{"compound": "hydrogenated amorphous silicon carbide (SiC:H) with 42% H (modelled as Si40C44H60)", "system": "one H2O molecule", "method": "transition-state theory on PBE0-D3(BJ) on r²SCAN+rVV10 geometries", "remark": "not checked against measurements; the glass is a bond-switching model; may hold only below about 10^5 Pa; uncertain by an order of magnitude or more; a real film may be far more permeable; in some cells a lower path may be missing, or what the saddle joins is unconfirmed, or the barrier is only a lower bound for its path", "log10 permeability in mol/(m s Pa) at 25 °C (dilute-gas limit, median of 5 cells)": -33.3}